## Mg2Zn3S5(100) surface [I-4m2], 3.9 Å film
r2SCAN results
CBM depth below vacuum: 3.1 eV

## Cs5CuBi2(11-20) surface [R-3m], 12.9 Å film
r2SCAN results
CBM depth below vacuum: 1.5 eV

## vacancy-ordered double perovskite Rb2PdBr6(110) surface, 14.6 Å film
r2SCAN results
CBM depth below vacuum: 5.9 eV

## InAl3As2Sb2(11-20) surface [R3m], 8.5 Å film
HSE06 results
CBM depth below vacuum: 3.9 eV

## Ba2TiS3Se(010) surface [Immm], 9.8 Å film
HSE06 results
CBM depth below vacuum: 3.6 eV

## tetragonal YNbO4(001) surface, 8.2 Å film
r2SCAN results
CBM depth below vacuum: 3.4 eV

## KAg2PSe4(100) surface [I-42m], 13.7 Å film
PBEsol results
CBM depth below vacuum: 3.7 eV

## BaCaCdAsBi(110) surface [Cmc2_1], 8.9 Å film
PBEsol results
CBM depth below vacuum: 2.6 eV

## PbCdSTe [R3m], (11-20) surface, 4.2 Å film
AM05 results
CBM depth below vacuum: 3.3 eV

## ZnInAsTe(11-20) surface [R3m], 4.3 Å film
PBEsol results
CBM depth below vacuum: 3.6 eV

## SrPb2O2Cl2 [C2/m], free-standing 2D crystal, 2 layers
r²SCAN+rVV10 results
CBM depth below vacuum: 3.2 eV

## Mg2C3(010) surface [C2/m], 11.6 Å film
r2SCAN results
CBM depth below vacuum: 2.2 eV